Q: What does HSE give for Cs2In6Ge3Te14 [P-3m1]?
A: The calculated minimum direct energy gap is 1.42 eV.